DFT results

When K4MgU3O12 (Im-3m) is calculated with r²SCAN, the calculated E$_{gap}$ with SO coupling is 1.88 eV. When Rb$_6$SnF$_{12}$ (R-3) is calculated with r²SCAN, the calculated E$_{gap}$ with SO coupling is 0.00 eV. We ran r2SCAN+rVV10 on Tl3CuTe2Se6 (C2/m) and found that its calculated E$_{gap}$ with SO coupling is 0.00 eV. When HfPdAu6 (C2/m) is calculated with r²SCAN, the calculated E$_{gap}$ with SO coupling is 0.00 eV. When BaAu12 (I4/mmm) is calculated with r²SCAN, the calculated E$_{gap}$ with SO coupling is 0.00 eV. We ran HSE06 on Sn$_5$TeSe$_5$ (C2/m) and found that its calculated E$_{gap}$ with SO coupling is 0.00 eV. We ran r²SCAN on Hf$_3$NiPd$_3$As$_4$ (Pm) and found that its calculated E$_{gap}$ with SO coupling is 0.00 eV. When Ni$_4$AuAl$_3$ (P4/mmm) is calculated with r²SCAN, the calculated E$_{gap}$ with SO coupling is 0.00 eV. We ran r²SCAN on Ca2RuIr3Si4 (P-4m2) and found that its calculated E$_{gap}$ with SO coupling is 0.00 eV. When NiPt$_2$ (I4/mmm) is calculated with r²SCAN, the calculated E$_{gap}$ with SO coupling is 0.00 eV. When TaCo$_2$Au (P4/mmm) is calculated with r²SCAN, the calculated E$_{gap}$ with SO coupling is 0.00 eV. We ran r²SCAN on Ti6Zn5Sn (Cmmm) and found that its calculated E$_{gap}$ with SO coupling is 0.00 eV. We ran r²SCAN on ordered Sc$_3$Te$_{0.5}$Se$_{1.5}$ (P2$_1$/m) and found that its calculated E$_{gap}$ with SO coupling is 0.00 eV. When Ta$_6$Co$_{16}$Ge$_7$ (Fm-3m) is calculated with r²SCAN, the calculated E$_{gap}$ with SO coupling is 0.00 eV. When Mg$_2$CoAuN (P4/mmm) is calculated with r²SCAN, the calculated E$_{gap}$ with SO coupling is 0.00 eV. When CoPd$_9$Au$_2$ (P4/mmm) is calculated with r²SCAN, the calculated E$_{gap}$ with SO coupling is 0.00 eV. We ran HSE06 on BaBi (C2/m) and found that its calculated E$_{gap}$ with SO coupling is 0.00 eV. We ran r²SCAN on Ac$_5$Zr$_2$O$_{12}$ (C2/m) and found that its calculated E$_{gap}$ with SO coupling is 0.00 eV. We ran r²SCAN on TaIr$_2$Pd (P4/mmm) and found that its calculated E$_{gap}$ with SO coupling is 0.00 eV. We ran r²SCAN on ZrPt4Zn3 (Pmma) and found that its calculated E$_{gap}$ with SO coupling is 0.00 eV. We ran r²SCAN on Ba$_2$MgIr$_4$Si$_4$ (Cmcm) and found that its calculated E$_{gap}$ with SO coupling is 0.00 eV. When Sr6ZnOs2O12 (C2/m) is calculated with r²SCAN, the calculated E$_{gap}$ with SO coupling is 1.18 eV. We ran r²SCAN on CaPtZn (Pnma) and found that its calculated E$_{gap}$ with SO coupling is 0.00 eV. When La$_3$Ir$_2$PtSn$_3$ (P-62m) is calculated with r²SCAN, the calculated E$_{gap}$ with SO coupling is 0.00 eV.